DFT results

[r²SCAN+SOC] Y8AuGe5 (I-4), As replacing Ge (site 1 of 2), site fraction 1/10 (remark: doubtful: it includes the strain energy of another functional's geometry): ΔE_sub = -1.32 eV
[DFT (r2SCAN)] Ba3V2O8 (R-3m), Lu substituting for V, 1 in 4 (remark: doubtful: two programs disagree under PBEsol): maximum local spin moment = 0.755 Bohr magnetons
[PET-OMat-S (machine-learned potential)] stannite Cu2HgGeS4, Bi replacing Cu, site fraction 1/8: ΔE_sub = 2.31 eV
[PBEsol+D3(BJ)] cubic spinel ZnGa2O4, Se replacing O, site fraction 1/16: calculated largest eigenvalue gap in the neighborhood of the Fermi level = 1.047 eV, calculated gap between the highest occupied and lowest unoccupied levels = 1.047 eV
[DFT (PBEsol)] BaCaZnBi2 (100) (Cmc21), film thickness 9.5 Å: surface formation energy = 0.65 J m⁻²
[DFT (PBEsol)] ordered Mg0.5Cd0.5Se0.25Te0.75 (Pmm2): calculated largest eigenvalue gap in the neighborhood of the Fermi level = 1.197 eV, calculated gap between the highest occupied and lowest unoccupied levels = 1.197 eV
[DFT (PBEsol)] Cs2Tl3Br5 (C2/m), Se replacing Br (next to 2 Tl), site fraction 1/15: calculated largest eigenvalue gap in the neighborhood of the Fermi level = 1.687 eV, calculated gap between the highest occupied and lowest unoccupied levels = 0.274 eV
[DFT (r2SCAN)] Ti8Al3 (C2/m), Ga replacing Al (next to 12 Ti), site fraction 1/9: N(E) within ~0.4 eV of E_F = 0.978 states/eV per atom